Simulation summary

Within HSE, TlHg2LiTe4 (space group C2) is found to have a calculated Eg of 0.7 eV. Within PET-MAD-S 1.6+D3(BJ) (machine-learned potential), AtIBr2 (space group Cmc2_1) (remark: doubtful: it relaxed to a cell whose proportions differ from the given one's by over 8%; without LO-TO splitting) is found to have an ω_max(Γ) of 213 cm^-1. RbTiPO5 (space group Pna21) (at 5 GPa) was studied in LDA+U, where its harmonic average of the effective mass of holes over crystal directions equals 1.902 m_0. Within HSE, CrBrI2 (space group Cmcm) (remark: not the ground state) is found to have a maximum local spin moment of 3.135 μB. SnTaHf2S8 (space group P3m1) was studied in r2SCAN+rVV10, where its incompressibility equals 40 GPa. Heusler SnFe2Ti was studied in r²SCAN, where its incompressibility equals 205 GPa. chalcopyrite copper aluminium diselenide was studied in r²SCAN, where its effective mass of electrons equals 0.15 m_0. Within HSE, AuK2Rb3Sb2 (space group R-3m) is found to have a calculated minimum vertical band gap of 1.640 eV and a harmonic average of the effective mass of holes over crystal directions of 0.864 m_0. Within LDA, Cu3CoIr4Sr8 (space group R3m) (remark: doubtful: it includes the strain energy of another functional's geometry) is found to have a heat of formation of -0.1 eV/atom. Au4HfSc5 (space group P4/mmm) was studied in PET-OMat-S (machine-learned potential), where its V/N equals 20 Å³ per atom. Within r²SCAN, Sn4AuNi2 (space group R-3m) (at 8 GPa) is found to have a change in cell volume of -6.425 %. CaCu2GeS2Se2 (space group C2) was studied in LDA, where its harmonic average of the effective mass of holes over crystal directions equals 0.797 m_0. Al2GaPdIr2Zr3 (space group Amm2) was studied in MS-PBEl, where its N(E) within ~0.2 eV of EF equals 0.435 states/eV per atom. Ti2FeTe4 (space group C2/m) was studied in r²SCAN, where its mean bond length between the Fe site and its 6 nearest neighbours equals 2.616 Å. Within PBEsol+SOC, niobium(IV) carbide (NbC) (space group P-6m2) is found to have a N(E) within ~0.2 eV of EF of 0.836 states/eV per atom. Within HSE, Cu4RbFr3 (space group Pmmm) is found to have a V/N of 44 Å³ per atom. fluorobenzoic acid (C7H5FO2) (space group P2_1) was studied in r2SCAN+D3(BJ), where its V/N equals 10 Å³ per atom. Within PET-OMat-S (machine-learned potential), ScZr4TiPb4 (space group P4/m) (remark: without LO-TO splitting) is found to have an ω_max(Γ) of 229 cm^-1. LaCmBr3Cl3 (space group P-6) (-1.5% uniaxial strain along [11-20]) was studied in GGA-PBEsol, where its magnetization M equals 0.9 Bohr magnetons per atom. Within AM05, MnRh3As4 (space group Pm) is found to have a N(E) within ~0.2 eV of EF of 0.421 states/eV per atom, a DOS spin polarization near EF of -5.03 % and a maximum local spin moment of 1.315 μB. Within TASK, SnSr3S4 (space group Pm-3m) is found to have an effective mass of electrons of 0.14 m_0. Within GGA-PBEsol, TiO2 (space group P63/mmc) (at 2 GPa) is found to have a change in cell volume of -1.990 %. Sb4N6Se (space group Pnnm) was studied in HSE, where its heat of formation equals 1.0 eV/atom. Within HLE16, Hf2RuPdBi2 (space group I-42d) (remark: doubtful: the gap is so narrow that the bands may be inverted) is found to have a harmonic average of the effective mass of holes over crystal directions of 0.175 m_0.